Computed values

1. Li7TaO6 (space group R3), -0.75% biaxial strain in the (11-20) plane: hybrid DFT (HSE06) calculated energy gap 6.09 eV
2. ScCuSi (space group Cmcm): PET-OMat-S (machine-learned potential) frequency of the highest optical mode at Γ in the computed cell 362.8 cm^-1
3. MgCN$_2$ (space group P6$_3$/mmc): DFT (LDA) relative permittivity ε$_r$ (electronic contribution, averaged over directions) 3.362, static refractive index n(0) averaged over directions 1.834, optical birefringence (extraordinary minus ordinary) 0.542
4. RhZn$_2$In (space group I-4m2): DFT (r2SCAN) 300 K lattice-scattering resistivity in the basal plane 22.59 μΩ cm, phonon resistivity ρ$_{ph}$ parallel to c at room temperature 31.59 μΩ cm, electron-phonon mass enhancement parameter λ 0.493, mean free path l$_e$ of conduction electrons at room temperature 5.820 nm